When a Ge atom (bonded to 4 Si at 2.39 to 2.53 Å; 2.3 Å from the defect's centre; 0.5 Å into the Si0.75Ge0.25 from the interface) at a Ge vacancy (charge 0; 2.1 Å into the Si0.75Ge0.25 from the interface) in a stack of film of SiO₂ on (001) Si₀.₇₅Ge₀.₂₅ fully strained to Si is calculated with HSE06 ΔSCF (remark: atoms' shifts narrowly missed their lab check; one small model of the interface; the alloy is an ordered stand-in), the Ge 2p core-level shift relative to the same atom in the defect-free structure is -0.20 eV.
We ran r²SCAN ΔSCF on HSE06 geometries on a Ge atom (bonded to 3 Si at 2.38 to 2.42 Å and 1 Ge at 2.43 Å; 3.8 Å from the defect's centre; 0.7 Å into the Si0.5Ge0.5 from the interface) at a Ge vacancy (charge -1; spin moment 1 μB; 3.5 Å into the Si0.5Ge0.5 from the interface) in a stack of fully strained Si₀.₅Ge₀.₅ on Si(001) (remark: atoms' shifts narrowly missed their lab check; one small model of the interface; the mean of any spin-split line) and found that its Ge 2p binding energy shift referenced to the average in the interior of defect-free Si₀.₅Ge₀.₅ is -0.34 eV.